r2SCAN predicts that BaPt₃Al₂ [P6/mmm, No. 191] has a unscreened plasma energy of free electrons of 5.66 eV, a least unscreened plasma energy over polarisations of 3.69 eV, a lowest plasmon of 12.76 eV, a plasmonic quality −ε1/ε2 at 633 nm of 1.0, a sunlight absorbed by an opaque piece of 32 % and a daylight through a 10 nm film of 40 %.
r2SCAN predicts that Rh₃B₂ [Fdd2, No. 43] has a unscreened plasma energy of free electrons of 4.95 eV, a least unscreened plasma energy over polarisations of 4.21 eV, a plasmonic quality −ε1/ε2 at 633 nm of 0.19, a sunlight absorbed by an opaque piece of 40 %, a daylight through a 10 nm film of 29 % and a width of hyperbolic range of 0.00 eV.